## InGaZnO4, lattice O atom given an initial recoil energy, layered, Ga/Zn-ordered structure, axes b < a < c, bonded to 3 In and 1 Zn, 182-atom cell at 0 K, kicked along [0.04 1 0.49], 31° from pointing at a bonded neighbour, on a line that passes 1.1 Å from the O atom 2.6 Å ahead
r²SCAN molecular dynamics results
remark: this method missed its lab check in oxides; may be off, as a trajectory didn't conserve energy well; from the kinematics of one head-on collision with a free atom
threshold Xe ion energy for any lasting displacement damage: 50.9 eV
threshold electron energy for any lasting knock-on damage: 128 keV